{"formula": "O2 on the bare NiAl(110) surface", "case": "coverage 1.08 per nm², reacted: split into 2 × O (on Al and Ni), 1 O-O bond opened", "xc": "r2SCAN+rVV10", "shortest O(adsorbate)-Ni(surface) bond length [Å]": 1.96, "shortest O(adsorbate)-Al(surface) bond length [Å]": 1.80}